Simulation summary

Task: estimate the r2SCAN meta-GGA result for NaAgZnCl<sub>4</sub> in Imma.
Answer: effective mass of holes in the c direction 1.5 mₑ, b-axis hole effective mass 3.1 mₑ and a-axis hole effective mass 4.5 mₑ

Task: estimate the r2SCAN meta-GGA result for LaY2Mg3RhIr2 in Amm2.
Answer: Im ε<sub>inter</sub> at ħω = 0.5 eV 52, Im ε<sub>inter</sub> at ħω = 0.75 eV 47, Im ε<sub>inter</sub> at ħω = 1 eV 42, Im ε<sub>inter</sub> at ħω = 1.25 eV 37, Im ε<sub>inter</sub> at ħω = 1.5 eV 25 and Im ε<sub>inter</sub> at ħω = 2 eV 19